Simulation summary

r²SCAN ΔSCF on r²SCAN+rVV10 geometries predicts that an S atom (in HNiS; bonded to H and Ni; accepting an H bond from O) of the adsorbed product of the step O-Ni(C5H5)* + H2S → O-Ni(SH)* + CpH (earlier: NiCp2 binds at O-H and loses Cp as CpH) on SiO2(101) (α-cristobalite, single SiOH: 4.9 nm⁻²) (adsorbate coverage of 0.61 per nm²) (remark: its lab check passed, but had no case like this; the product may have lower forms) has an EB(S 2p3/2) (adsorbate-free surface E_vac = 0, calibrated to one experimental line) of 168.57 eV. HSE06 ΔSCF on r²SCAN+rVV10 geometries gives an S atom (bonded to H and C, and to Hf of the surface; accepting an H bond from O) of intact adsorbed EtSH on monoclinic HfO2(001) hydroxylated to 7.6 bridged OH groups/nm² (adsorbate coverage of 0.95 per nm²) (remark: its lab check passed, but had no case like this) an EB(S 2p3/2) (adsorbate-free surface E_vac = 0, calibrated to one experimental line) of 169.06 eV. r²SCAN ΔSCF on r²SCAN+rVV10 geometries predicts that an S atom (bonded to 2 H, and to Cu of the surface) of intact adsorbed H2S on clean Cu(100) (adsorbate coverage of 0.99 per nm²) has a BE(S 2p3/2) relative to the Fermi edge with single-line experimental calibration of 164.16 eV. r²SCAN ΔSCF on r²SCAN+rVV10 geometries gives an S atom (bonded to H and C, and to 2 Co of the surface) of intact adsorbed BuSH on bare Co(0001) (coverage 1.19 per nm²) (remark: its lab check passed, but had no case like this; at best metastable, as a reacted form is lower) a BE(S 2p3/2) relative to the Fermi edge with single-line experimental calibration of 163.83 eV.